DFT results

Task: estimate the DFT-PBEsol result for cubic rubidium cadmium fluoride (Pm$\bar{3}$m, No. 221) (under +1.5% shear between [001] and [110]).
Answer: lowest ω$_{opt}$(Γ) (< 0 if imaginary) 51.21 cm^-1, relative permittivity ε$_{r}$ (electronic contribution, averaged over directions) 2.455 and long-wavelength refractive index n$_{∞}$ averaged over polarisation directions 1.567

Task: estimate the DFT-PBE result for Cd2SeS (Pmn21) (+1.5% biaxial strain in the (001) plane, other dimensions held).
Answer: effective mass of electrons 0.08 m0

Task: estimate the PET-OMat-S (machine-learned potential) result for Y2GeMoS8 (I-4m2).
Answer: Hill-averaged shear modulus G$_{H}$ 20.41 GPa, isotropic Young's modulus in the Voigt–Reuss–Hill (VRH) scheme 53.80 GPa, elastic modulus C$_{11}$ 81.11 GPa, elastic modulus C$_{12}$ 15.83 GPa, elastic modulus C$_{13}$ 35.87 GPa and elastic modulus C$_{33}$ 126.8 GPa

Q: What does PET-OMat-S (machine-learned potential) give for CoCuInSb (Pmn21) (+2.4% biaxial strain in the (001) plane)?
A: The strain energy is 6.224 meV per atom and the half-trace of the in-plane stress tensor (compression negative) is 2.332 GPa.